Calculations on Au on Si's site near the interface of SiO2 on Si0.75Ge0.25(001) strained to Si (3.6 Å into the Si0.75Ge0.25 from interface 1) with DFT-r2SCAN (remark: one site in one model; one charge is only metastable) yield an Et − Ev (+1/0), Si0.75Ge0.25 of -0.23 eV and an Et − Ev (-1/-2), Si0.75Ge0.25 of 0.92 eV.